Simulation summary

[r²SCAN] amorphous In-Ga oxide (In:Ga = 2:1), In atom (with a share of the trapped electrons; neighbours O at 2.10, 2.18, 2.26, 2.26 and 2.33 Å; nearest metal In at 3.13 Å; 1.9 Å from the defect) at an O vacancy (charge 0; the missing O was bonded to 4 In; nearest metals In at 1.8 Å, In at 1.9 Å, In at 2.4 Å, In at 2.5 Å and Ga at 3.5 Å) (remark: such values missed their lab check, which had only other elements; a learned potential made the glass; the sign means little, as η is near 1): QCC C_Q for In-115 = 182 MHz, quadrupolar asymmetry parameter ηQ = 0.91
[HSE06 on r2SCAN geometries] a-InZnO (In:Zn = 5:1), In atom (bonded to 5 O; 2.48 Å from the defect) at an O vacancy holding one H (charge -1; as H on metal; the missing O was bonded to 4 In; nearest metals In at 1.7 Å, In at 2.4 Å, In at 2.4 Å, In at 2.8 Å and Zn at 3.4 Å) (remark: such values missed their lab check, which had only other elements; a learned potential made the glass; metals trap two of the electrons, and in HSE06 such forms are almost never as stable as charge +1): QCC C_Q for In-115 = 181 MHz
[LAK on r2SCAN geometries] a-InGaZnO (In:Ga:Zn = 10:1:1), In atom (bonded to 6 O; 3.67 Å from the defect) at interstitial H (charge -1; as a hydroxyl; nearest metals In at 2.6 Å, In at 2.6 Å, In at 2.8 Å, In at 2.9 Å and Zn at 2.9 Å) (remark: such values missed their lab check, which had only other elements; a learned potential made the glass; metals trap two of the electrons, and in HSE06 such forms are almost never as stable as charge +1; includes a lasting rearrangement of the glass; the sign means little, as η is near 1): QCC C_Q for In-115 = -113 MHz
[LAK on r2SCAN geometries] a-InGaZnO (In:Ga:Zn = 3:2:1), In atom (bonded to 6 O; 3.77 Å from the defect) at an O vacancy (charge +2; the missing O was bonded to 1 In, 1 Ga and 1 Zn; nearest metals Ga at 2.1 Å, Zn at 2.1 Å, In at 2.2 Å, Ga at 3.1 Å and Ga at 3.3 Å) (remark: such values missed their lab check, which had only other elements; a learned potential made the glass; the sign means little, as η is near 1): QCC C_Q for In-115 = 275 MHz
[HSE06 on r2SCAN geometries] amorphous In2O3, In atom (bonded to 6 O; 3.95 Å from the defect) at an O vacancy with one H 3.3 Å away (charge -1; as H on metal; the missing O was bonded to 3 In; the metals nearest to the vacant site are In at 1.4 Å, In at 1.9 Å, In at 2.3 Å, In at 3.1 Å and In at 3.8 Å) (remark: such values missed their lab check, which had only other elements; a learned potential made the glass; metals trap two of the electrons, and in HSE06 such forms are almost never as stable as charge +1): QCC C_Q for In-115 = 23 MHz